Computed values

orthorhombic RbDy(SO4)2 in Pnna; DFT (r2SCAN) (remark: 4f levels left out); ∂Eg/∂p: 56.5 meV/GPa; calculated band-gap deformation potential dE_g/d ln V: -2.01 eV; calculated hydrostatic deformation potential of the lowest direct gap (dE/d ln V): -2.01 eV; hydrostatic bulk modulus: 35.6 GPa
monoclinic CaAl4Si2O10(OH)2 in Cc; DFT (r2SCAN); ∂Eg/∂p: 56.8 meV/GPa; calculated band-gap deformation potential dE_g/d ln V: -6.25 eV; calculated hydrostatic deformation potential of the lowest direct gap (dE/d ln V): -6.20 eV; hydrostatic bulk modulus: 110 GPa
orthorhombic AgAuF4 in Fddd; DFT (r2SCAN); ∂Eg/∂p: -89.9 meV/GPa; calculated band-gap deformation potential dE_g/d ln V: 2.97 eV; calculated hydrostatic deformation potential of the lowest direct gap (dE/d ln V): 3.40 eV; hydrostatic bulk modulus: 33.1 GPa
monoclinic BiSiF7 in P2_1; DFT (r2SCAN); ∂Eg/∂p: -29.8 meV/GPa; calculated band-gap deformation potential dE_g/d ln V: 1.35 eV; hydrostatic bulk modulus: 45.4 GPa
CoF2 in Pa-3; r2SCAN+U; ∂Eg/∂p: -5.2 meV/GPa; calculated band-gap deformation potential dE_g/d ln V: 0.67 eV; calculated hydrostatic deformation potential of the lowest direct gap (dE/d ln V): 0.67 eV; volume scaling exponent of the magnetic moment: 0.05; hydrostatic bulk modulus: 128 GPa; vs experimental value: CoF2 (P42/mnm): bulk modulus 102 GPa
monoclinic BaCo3O6 in C2/m; r2SCAN+U; ∂Eg/∂p: -21.6 meV/GPa; calculated band-gap deformation potential dE_g/d ln V: 2.52 eV; calculated hydrostatic deformation potential of the lowest direct gap (dE/d ln V): 2.55 eV; volume scaling exponent of the magnetic moment: 2.23; hydrostatic bulk modulus: 117 GPa
tetragonal Y2Hf2O5S2 in I4/mmm; DFT (r2SCAN); ∂Eg/∂p: -15.9 meV/GPa; calculated band-gap deformation potential dE_g/d ln V: 2.25 eV; calculated hydrostatic deformation potential of the lowest direct gap (dE/d ln V): 2.24 eV; hydrostatic bulk modulus: 142 GPa
Ru2Ge3 in P-4c2; DFT (r2SCAN); ∂Eg/∂p: -6.4 meV/GPa; calculated band-gap deformation potential dE_g/d ln V: 1.14 eV; calculated hydrostatic deformation potential of the lowest direct gap (dE/d ln V): 1.14 eV; hydrostatic bulk modulus: 177 GPa
cubic NbFeRuGa in F-43m; DFT (r2SCAN); ∂Eg/∂p: -3.9 meV/GPa; calculated band-gap deformation potential dE_g/d ln V: 0.80 eV; calculated hydrostatic deformation potential of the lowest direct gap (dE/d ln V): -3.79 eV; volume scaling exponent of the magnetic moment: 15.1; hydrostatic bulk modulus: 202 GPa
monoclinic LiMgAl3H12 in P2_1/c; DFT (r2SCAN); ∂Eg/∂p: -140 meV/GPa; calculated band-gap deformation potential dE_g/d ln V: 1.51 eV; calculated hydrostatic deformation potential of the lowest direct gap (dE/d ln V): 1.74 eV; hydrostatic bulk modulus: 10.8 GPa
MnBPO4(OH)2 in P3121; r2SCAN+U; ∂Eg/∂p: 5.3 meV/GPa; calculated band-gap deformation potential dE_g/d ln V: -0.47 eV; volume scaling exponent of the magnetic moment: 0.04; hydrostatic bulk modulus: 88.8 GPa
monoclinic Rb2ScF5 in C2/m; DFT (r2SCAN); ∂Eg/∂p: 27.3 meV/GPa; calculated band-gap deformation potential dE_g/d ln V: -0.91 eV; calculated hydrostatic deformation potential of the lowest direct gap (dE/d ln V): -0.92 eV; hydrostatic bulk modulus: 33.5 GPa
BaPTe3 in P21/c; r2SCAN+rVV10; ∂Eg/∂p: -24.7 meV/GPa; calculated band-gap deformation potential dE_g/d ln V: 0.65 eV; calculated hydrostatic deformation potential of the lowest direct gap (dE/d ln V): 0.71 eV; hydrostatic bulk modulus: 26.3 GPa
monoclinic C6H10O5 in C2; r2SCAN+rVV10; ∂Eg/∂p: -42.0 meV/GPa; calculated band-gap deformation potential dE_g/d ln V: 0.60 eV; calculated hydrostatic deformation potential of the lowest direct gap (dE/d ln V): 0.60 eV; hydrostatic bulk modulus: 14.3 GPa
orthorhombic CsLiCdP2O7 in Pmc2_1; DFT (r2SCAN); ∂Eg/∂p: 68.7 meV/GPa; calculated band-gap deformation potential dE_g/d ln V: -3.45 eV; calculated hydrostatic deformation potential of the lowest direct gap (dE/d ln V): -4.14 eV; hydrostatic bulk modulus: 50.1 GPa
FeIn2S4 in Fd-3m; DFT (r2SCAN); ∂Eg/∂p: -29.3 meV/GPa; calculated band-gap deformation potential dE_g/d ln V: 2.26 eV; calculated hydrostatic deformation potential of the lowest direct gap (dE/d ln V): 2.26 eV; volume scaling exponent of the magnetic moment: 0.11; hydrostatic bulk modulus: 77.0 GPa
NASICON-type RbTi2(PO4)3; DFT (r2SCAN); ∂Eg/∂p: 49.1 meV/GPa; calculated band-gap deformation potential dE_g/d ln V: -6.07 eV; calculated hydrostatic deformation potential of the lowest direct gap (dE/d ln V): -5.92 eV; hydrostatic bulk modulus: 124 GPa; vs experimental value: bulk modulus 104 GPa (R-3c, single crystal, high-pressure single-crystal XRD)
CaCuAsO4 in Imma; DFT (r2SCAN); ∂Eg/∂p: -15.7 meV/GPa; calculated band-gap deformation potential dE_g/d ln V: 1.28 eV; calculated hydrostatic deformation potential of the lowest direct gap (dE/d ln V): 1.28 eV; hydrostatic bulk modulus: 81.5 GPa
orthorhombic BaBe2(BO3)2 in Fddd; DFT (r2SCAN); ∂Eg/∂p: 101 meV/GPa; calculated band-gap deformation potential dE_g/d ln V: -8.27 eV; calculated hydrostatic deformation potential of the lowest direct gap (dE/d ln V): -8.93 eV; hydrostatic bulk modulus: 82.2 GPa
triclinic C20H16Cl2N2O4Zn2 in P-1; r2SCAN+rVV10; ∂Eg/∂p: -143 meV/GPa; calculated band-gap deformation potential dE_g/d ln V: 2.08 eV; calculated hydrostatic deformation potential of the lowest direct gap (dE/d ln V): 1.66 eV; hydrostatic bulk modulus: 14.5 GPa
tetragonal ZnAu2O4 in I4_1/amd; DFT (r2SCAN); ∂Eg/∂p: -24.8 meV/GPa; calculated band-gap deformation potential dE_g/d ln V: 1.47 eV; calculated hydrostatic deformation potential of the lowest direct gap (dE/d ln V): -0.24 eV; hydrostatic bulk modulus: 59.5 GPa
rhombohedral Al6Ge5 in R-3c; DFT (r2SCAN); ∂Eg/∂p: 11.6 meV/GPa; calculated band-gap deformation potential dE_g/d ln V: -0.85 eV; calculated hydrostatic deformation potential of the lowest direct gap (dE/d ln V): -2.45 eV; hydrostatic bulk modulus: 73.9 GPa
orthorhombic SrYCuSe3 in Cmcm; DFT (r2SCAN); ∂Eg/∂p: -19.0 meV/GPa; calculated band-gap deformation potential dE_g/d ln V: 0.98 eV; calculated hydrostatic deformation potential of the lowest direct gap (dE/d ln V): -0.09 eV; hydrostatic bulk modulus: 51.2 GPa
cubic KAt in Fm-3m; r2SCAN+rVV10; ∂Eg/∂p: 133 meV/GPa; calculated band-gap deformation potential dE_g/d ln V: -1.69 eV; calculated hydrostatic deformation potential of the lowest direct gap (dE/d ln V): -1.69 eV; hydrostatic bulk modulus: 12.7 GPa
monoclinic Pb2CdO2Cl2 in C2/m; r2SCAN+rVV10; ∂Eg/∂p: -82.0 meV/GPa; calculated band-gap deformation potential dE_g/d ln V: 2.68 eV; calculated hydrostatic deformation potential of the lowest direct gap (dE/d ln V): 3.15 eV; hydrostatic bulk modulus: 32.7 GPa
Sc3TiO6 in P-1; r2SCAN+U; ∂Eg/∂p: -13.7 meV/GPa; calculated band-gap deformation potential dE_g/d ln V: 2.53 eV; calculated hydrostatic deformation potential of the lowest direct gap (dE/d ln V): 2.98 eV; volume scaling exponent of the magnetic moment: 0.18; hydrostatic bulk modulus: 185 GPa
sternbergite (AgFe2S3); DFT (r2SCAN); ∂Eg/∂p: -27.6 meV/GPa; calculated band-gap deformation potential dE_g/d ln V: 0.98 eV; calculated hydrostatic deformation potential of the lowest direct gap (dE/d ln V): 0.98 eV; volume scaling exponent of the magnetic moment: 0.29; hydrostatic bulk modulus: 35.4 GPa
tetragonal CaLa2Te4 in I-42d; r2SCAN+rVV10; ∂Eg/∂p: -38.7 meV/GPa; calculated band-gap deformation potential dE_g/d ln V: 1.88 eV; calculated hydrostatic deformation potential of the lowest direct gap (dE/d ln V): 1.46 eV; hydrostatic bulk modulus: 48.5 GPa
SiSeS in P21/c; r2SCAN+rVV10; ∂Eg/∂p: -178 meV/GPa; calculated band-gap deformation potential dE_g/d ln V: 2.69 eV; calculated hydrostatic deformation potential of the lowest direct gap (dE/d ln V): 3.00 eV; hydrostatic bulk modulus: 15.1 GPa
monoclinic C24H26Cl2N4O12 in P2/c; r2SCAN+rVV10; ∂Eg/∂p: -38.0 meV/GPa; calculated band-gap deformation potential dE_g/d ln V: 0.60 eV; calculated hydrostatic deformation potential of the lowest direct gap (dE/d ln V): 0.55 eV; hydrostatic bulk modulus: 15.7 GPa
tetragonal CaMn2As2 in I4/mmm; DFT (r2SCAN); ∂Eg/∂p: -46.5 meV/GPa; calculated band-gap deformation potential dE_g/d ln V: 2.38 eV; calculated hydrostatic deformation potential of the lowest direct gap (dE/d ln V): 1.32 eV; volume scaling exponent of the magnetic moment: 0.38; hydrostatic bulk modulus: 51.3 GPa
monoclinic MgPd2F8 in C2/m; DFT (r2SCAN); ∂Eg/∂p: -1.3 meV/GPa; calculated band-gap deformation potential dE_g/d ln V: 0.07 eV; calculated hydrostatic deformation potential of the lowest direct gap (dE/d ln V): -0.70 eV; volume scaling exponent of the magnetic moment: 0.31; hydrostatic bulk modulus: 56.9 GPa